DFT results

According to r2SCAN ΔSCF on r2SCAN+rVV10 geometries, a C atom (in C4HF6; bonded to 2 F and C) of reacted hexafluorobutadiene (turned into C4HF6 (with H from the slab, on Hf and O)) on hydroxylated monoclinic HfO2(001), with 7.6 bridging OH per nm² (coverage 0.95 per nm²) (remark: its lab check passed, but had no case like this; other products may be lower; less sure, as electrons probably drifted into a level that the hole pulls down) has a C 1s binding energy (referenced to the vacuum level of the adsorbate-free surface, calibrated to one measured line) of 295.41 eV.
According to PBEsol ΔSCF on r2SCAN+rVV10 geometries, a C atom (in CH3Cl3W; bonded to 3 H and W) of the adsorbed product of the step O-WCl4* + AlMe3 → O-WMeCl3* + AlMe2Cl (earlier: WCl5 binds at O-H and loses Cl as HCl) on α-cristobalite SiO₂(101) surface with 4.9 single silanol groups per nm² (areal coverage of 0.61 per square nanometer) (remark: its lab check passed, but had no case like this; the product may have lower forms) has a C 1s binding energy (referenced to the vacuum level of the adsorbate-free surface, calibrated to one measured line) of 289.49 eV.